Calculated properties

Crystal  Symmetry  System  Theory  Remark  Cell volume per atom [Å³ per atom]
beta-krypton(II) fluoride  -  8 GPa  r2SCAN+rVV10  -  15.5
ZrCoZn5  P4/mmm  -0.8% biaxial strain in the (001) plane  MACE-MPA-0 (machine-learned potential)  -  16.2
infinite-layer LaNiO2  -  -  DFT-r2SCAN  doubtful  13.1
trigonal palladium indium tin antimonide (Pd4In3Sn2Sb)  P3m1, trigonal  -  SevenNet-l3i5 (machine-learned potential)  -  22.0
orthorhombic MgCu2GeTe4  Fmm2, orthorhombic  -  DFT-r2SCAN  -  28.4
tetragonal Ca2Cu2ZnO2S2  I4/mmm, tetragonal  +3% (100) biaxial strain  SevenNet-l3i5+D3(BJ) (machine-learned potential)  -  14.7
Nb4Ru4CN3  Pmm2  -  r2SCAN+rVV10  -  12.0
monoclinic intermetallic Pt7Ni3  C2/m, monoclinic  FM spin arrangement  DFT-r2SCAN  -  14.1
orthorhombic ordered Ba0.5Sr0.5Se0.75Te0.25  Pmmm, orthorhombic  -2% (001) biaxial strain  DFT-HSE06  -  34.7
trigonal TiNb3CN3  P3m1, trigonal  +0.8% (0001) biaxial strain  DFT-r2SCAN  -  10.8
TiPt2Si6  P-3m1  -  DFT-r2SCAN  -  16.1
monoclinic ordered AlGaS2.5Se0.5  C2, monoclinic  -0.75% (001) biaxial strain  DFT-PBEsol  -  17.9
Ga4Al4AsPSb6  Cm  at 1.5 GPa  PET-OMat-S (machine-learned potential)  -  27.5
tetragonal intermetallic FePtPdCu  I-4m2, tetragonal  -  DFT (LDA)  -  12.9
Co9ZnGa2  P4/mmm  -  DFT-PBEsol  -  11.0
Pt2CuAl  P2/m  -  MACE-MPA-0 (machine-learned potential)  -  14.5